Calculated properties

According to r2SCAN+rVV10, the etch step (*O)2SiF2 + ClF3(g) → (*O)SiF3 + *OClF2 (ClF3 breaking the Si-O back bond; once the site has reacted with 1 HF) on noncrystalline SiO2 surface with 4.1 OH per 100 Å² (1.45 nm² slab cell, reaction at the Si with starting bonds of 1.57 and 1.58 Å to F and 1.60 and 1.61 Å to O, of which the 1.61 Å one is cleaved) (remark: this method missed its lab check on barriers; a higher saddle may lie on the way; a lower path may exist; one patch of a glass that a learned potential made; one site of one small amorphous model; the surface is metastable, as it has a lower form) has an activation barrier relative to the adsorbed reactants of 0.64 eV, a barrier height relative to the separated reactants of -0.10 eV, an Ea (reverse) of 0.61 eV and an overall reaction barrier, taken as the greatest climb from any state to one after it of 0.64 eV. According to rev-vdW-DF2//r2SCAN+rVV10, the etch step (*Ge)GeBr3 + H2O(g) → *GeH + GeBr3(OH)(g) (H2O breaking the last Ge-Ge back bond) on Ge(111) surface with each topmost Ge atom bonded to one H atom (in-plane cell area of 1.25 nm²) (remark: r2SCAN+rVV10 missed its lab check on barriers; a barrierless path may exist; a lower path may exist) has an activation barrier relative to the adsorbed reactants of 2.07 eV, a barrier height relative to the separated reactants of 1.82 eV, a reverse activation barrier with respect to the adsorbed final state of 1.28 eV and a ΔE_overall (maximum of later-state minus earlier-state energy, incl. desorption) of 2.07 eV. At the rev-vdW-DF2//r2SCAN+rVV10 level, the reaction O-H* + Zr(NMe2)4 → O-Zr(NMe2)3* + HNMe2 (first ligand exchange) on hydroxylated monoclinic HfO2(-111) with 2.3 terminal OH, 2.3 bridging OH and 2.3 H2O per nm² (surface supercell of 1.31 nm²) (remark: r2SCAN+rVV10 missed its lab check on barriers; a barrierless path may exist; other bonds change too) shows an activation barrier relative to the adsorbed state of 0.01 eV, a transition state energy with respect to the isolated reactants of -1.12 eV and an Eb,rev referenced to the adsorbed products of 0.21 eV. At the rev-vdW-DF2//r2SCAN+rVV10 level, the reaction O-H* + O-Zr(NEtMe)3* → (O)2Zr(NEtMe)2* + HNEtMe (later ligand exchange; following O-H* + Zr(NEtMe)4 → O-Zr(NEtMe)3* + HNEtMe; the grafted Zr is bonded to one O and two OH of the surface) on hydroxylated α-Al2O3(0001), with 15.3 bridging OH per nm² (1.37 nm² cell) (remark: r2SCAN+rVV10 missed its lab check on barriers) shows a barrier height ΔE‡ of 0.01 eV and a reverse activation barrier Ea,r with respect to the adsorbed products of 0.31 eV. At the HSE06-D3(BJ)//r2SCAN+rVV10 level, the etch step *GaCl + Cl2(g) → *GaCl-Cl + Cl (on 1 As), where Cl is shared with Ga (Cl2 splitting its Cl-Cl bond; once the site has reacted with 1 Cl2) on unpassivated GaAs(110) surface (in-plane cell area of 1.35 nm²) (remark: not checked against measurements; a barrierless path may exist; a higher saddle may lie on the way; a lower path may exist; the molecule first splits at other atoms; the saddle covers only a later part of the step) shows a kinetic barrier from the starting point of the reaction pathway of 0.89 eV and a barrier height relative to the separated reactants of -1.94 eV. At the ωB97M-V//r2SCAN+rVV10 level, the reaction Ga(C2H5)3(g) + H* → Ga(C2H5)2* + C2H6(g) (exchange with a surface group; the molecule's C atom bonds to the surface group's H atom, and the rest of the molecule stays on the surface) at a surface N atom on H-covered InN(000-1) surface (θ_H = 0.75 ML, cell area 1.30 nm²) (remark: not checked against measurements) shows an activation barrier relative to the adsorbed state of 1.69 eV, a transition state energy with respect to the isolated reactants of -0.41 eV and an Eb,rev referenced to the adsorbed products of 0.84 eV. According to RPBE//r2SCAN+rVV10, the reaction Hf(NMe2)4 → Hf(NMe2)3* + NMe2* (dissociative adsorption) on pristine Ta(110) surface (surface supercell of 1.23 nm²) (remark: r2SCAN+rVV10 missed its lab check on barriers) has an activation barrier relative to the adsorbed state of 0.65 eV, a transition state energy with respect to the isolated reactants of 0.56 eV and an energy barrier of the reverse step of 0.04 eV. At the r2SCAN+rVV10 level, the ligand transfer F* + GeCl4 → Cl* + GeFCl3, which hands Cl to a top Ga atom (originally bonded to 5 F) on five-coordinate site of GaF3(01-12) (cell area 2.01 nm²) (remark: this method missed its lab check on barriers) shows an activation barrier relative to the adsorbed state of 0.17 eV, a TS energy relative to separated reactants of -0.64 eV and a reverse barrier height referenced to the adsorbed products of 0.19 eV. At the HSE06-D3(BJ)//r2SCAN+rVV10 level, the ligand transfer O* + TiF4 → O-TiF3* + F*, which hands F to a top Sn atom (originally bonded to 5 O) on clean rutile SnO2(110) surface (cell area 1.29 nm²) (remark: not checked against measurements; a higher saddle may lie on the way; sensitive to the slab's thickness; the saddle may be that of another motion) shows an activation barrier relative to the adsorbed state of 0.28 eV, a TS energy relative to separated reactants of -1.92 eV, an Eb,rev of 0.21 eV and an overall activation barrier (maximum energy increase from any state to a subsequent one) of 0.28 eV. According to rev-vdW-DF2//r2SCAN+rVV10, the reaction SiH2Cl* → SiH2* + Cl* (decomposition of an adsorbed fragment; the group's Cl moves to a surface Si atom that is three or more bonds from its site, and its Si atom bonds to a surface Si atom that is two bonds from its site) at the two atoms of one dimer (Si-SiH2Cl and Si-Cl) on otherwise clean Si0.5Ge0.5(001)-(2×1) coherently strained to Si (−2.0% strain) (surface supercell of 2.36 nm²) (remark: r2SCAN+rVV10 missed its lab check on barriers; a state with two lone dangling bonds may have a lower, spin-polarized form; one random arrangement of the alloy; the reference surface relaxed to a lower form) has a forward reaction barrier, Ea,fwd of 0.55 eV and an energy barrier of the reverse step of 0.84 eV. At the HSE06-D3(BJ)//r2SCAN+rVV10 with a CCSD(T) cluster correction level, the etch step (*Si)2(*SiH)Si• + HBr(g) → (*Si)2(*SiH)SiBr + H(g) (the dangling bond taking Br from HBr) on Si(100)-(2×1), with one H on each dimer atom (1.18 nm² cell) (remark: this method missed its lab check on barriers; semilocal DFT tends to lower or remove radicals' barriers) shows an activation barrier relative to the adsorbed reactants of 0.61 eV, a barrier height relative to the separated reactants of 0.50 eV, a reverse activation barrier with respect to the adsorbed final state of 0.24 eV and a ΔE_overall (maximum of later-state minus earlier-state energy, incl. desorption) of 0.61 eV. At the r2SCAN+rVV10 level, the etch step *Cu + *OH + HBr(g) → *Cu-Br + H2O(g) (HBr turning OH into H2O; once the site has reacted with 1 HBr) on unpassivated Cu2O(111) surface (in-plane cell area of 1.24 nm²) (remark: not checked against measurements; a barrierless path may exist; a higher saddle may lie on the way; the saddle covers only a later part of the step; the surface is metastable, as it has a lower form) shows an activation barrier relative to the adsorbed reactants of 0.29 eV, a barrier height relative to the separated reactants of -0.57 eV and a ΔE_overall (maximum of later-state minus earlier-state energy, incl. desorption) of 0.79 eV. According to rev-vdW-DF2//r2SCAN+rVV10, the reaction AsH3(g) + Cl* → AsH2* + HCl(g) (exchange with a surface group; the molecule's H atom bonds to the surface group's Cl atom, and the rest of the molecule stays on the surface) at a surface In atom on otherwise adsorbate-free InAs(110) surface (neighbouring As capped by H, 1.57 nm² simulation cell) (remark: not checked against measurements; no saddle was found) has an activation barrier relative to the adsorbed state of 1.19 eV. According to r2SCAN+rVV10, the reaction AlCH3(g) + NH2* → NH(AlH(CH3))* (insertion in a surface bond) at a surface Al atom on H-passivated AlN(0001), except at the reaction site (H coverage of 3/4 monolayer, adjacent Al-H group, surface supercell of 1.00 nm²) (remark: not checked against measurements; a lower path may exist; the path was followed in a higher electronic state; the surface has already gained unpaired spins; the surface rearranged as it relaxed) has an activation barrier relative to the adsorbed state of 0.86 eV. At the r2SCAN on r2SCAN+rVV10 geometries level, the reaction Hf-O + HBr → Hf-Br + H-O of one molecule with one Hf-O bond in Hf2Si2O5N2 glass (for the bond that gave the lowest TS in the search) (remark: barely checked against measurements; a learned potential made the glass; probably about 0.2 eV too low, to judge by coupled cluster on molecules; the search is unsure in glasses with a metal; the molecule may have easier ways to react; the attacked bond doesn't fully break) shows an energy barrier relative to the most stable pre-reaction complex at the bond of 0.14 eV. At the RPBE//r2SCAN+rVV10 level, the ligand transfer O* + GeF4 → O-GeF3* + F*, which hands F to a top Mg atom (originally bonded to 5 O) on bare (100) facet of MgO (cell area 1.41 nm²) (remark: not checked against measurements; a lower path may exist; the saddle may be that of another motion) shows an activation barrier relative to the adsorbed state of 1.66 eV, a TS energy relative to separated reactants of 0.53 eV and an Eb,rev of 0.04 eV. At the ωB97M-V//r2SCAN+rVV10 level, the ligand transfer Cl* + Al(CH3)3 → CH3* + AlCl(CH3)2, which hands CH3 to a top La atom (originally bonded to 8 Cl) on LaCl3 surface with (10-10) orientation (cell area 1.96 nm²) (remark: r2SCAN+rVV10 missed its lab check on barriers; a lower path may exist) shows an activation barrier relative to the adsorbed state of 1.52 eV, a TS energy relative to separated reactants of 0.48 eV, a reverse barrier height referenced to the adsorbed products of 0.04 eV and a max_(i<j) (Ej − Ei) along the reaction path, including desorption of 2.09 eV. At the r2SCAN+rVV10 level, the reaction Cl* + H* → HCl(g) (recombinative desorption) at two bonded surface atoms (In-Cl and P-H) on otherwise clean InP(111)A-2×2 (1.80 nm² cell) (remark: this method missed its lab check on barriers) shows a forward reaction barrier, Ea,fwd of 1.19 eV, an Eb,rev referenced to the adsorbed products of 0.10 eV and a ΔE‡_overall, largest rise from any state to a subsequent one, desorption step included of 1.46 eV. At the PBE0-D3(BJ) on r2SCAN+rVV10 geometries level, the reaction Si-H + HCl → Si-Cl + H2 of one molecule with one Si-H bond in amorphous hydrogenated silicon with 10 at.% hydrogen content (simulated as H12Si108) (d(Si–H) = 1.49 Å, site selected for a low-lying TS, Si attacked (Si–H 1.49 Å, Si–Si 2.40, 2.44, 2.47 Å), H leaving (bonded to 1 Si)) (remark: barely checked against measurements; a learned potential made the glass; other bonds change too; probably about 0.2 eV too low, to judge by coupled cluster on molecules; the highest of 2 saddles; a higher saddle may lie on the way) shows an energy barrier relative to the most stable pre-reaction complex at the bond of 1.03 eV. According to PBE0-D3(BJ) on r2SCAN+rVV10 geometries, the reaction In-O + H2 → In-H + H-O of one molecule with one In-O bond in InGaZnO4 glass (one scissile bond of 2.09 Å picked for a low-energy TS, attacked In centre bearing 5 O, departing O bearing 1 Zn and 2 In at 93° and 132° to the scissile bond) (remark: barely checked against measurements; a learned potential made the glass; other bonds change too; probably about 0.2 eV too low, to judge by coupled cluster on molecules; the search is unsure in glasses with a metal; reducing the cations instead may be far more favourable) has an energy barrier relative to the most stable pre-reaction complex at the bond of 0.24 eV. At the r2SCAN+rVV10 level, the reaction N-ZrCl2(NH2)* + NH3 → N-ZrCl(NH2)2* + HCl (co-reactant's ligand exchange; following N-H* + ZrCl4 → N-ZrCl3* + HCl and then N-ZrCl3* + NH3 → N-ZrCl2(NH2)* + HCl; the grafted Zr is bonded to one N and three NH2 of the surface) on β-phase Si3N4(0001) at coverages of 6.0 NH2 nm⁻² and 6.0 NH nm⁻² (simulation cell of area 1.50 nm²) (remark: this method missed its lab check on barriers) shows an energy barrier relative to the adsorbed reactants of 0.95 eV, an ETS relative to the separated reactants of 0.44 eV, a reverse activation barrier Ea,r with respect to the adsorbed products of 0.86 eV and an effective activation barrier E_eff (maximum height of any state above any preceding state, desorption included) of 1.86 eV. At the r2SCAN on r2SCAN+rVV10 geometries level, the reaction C=C + NH3 → C(NH2)-CH of one molecule with one C=C bond in hydrogenated amorphous carbon with 36 atomic percent hydrogen (simulated as C96H54) (for the bond that gave the lowest TS in the search) (remark: barely checked against measurements; the glass is a bond-switching model; probably about 0.2 eV too low, to judge by coupled cluster on molecules) shows an energy barrier relative to the most stable pre-reaction complex at the bond of 2.11 eV.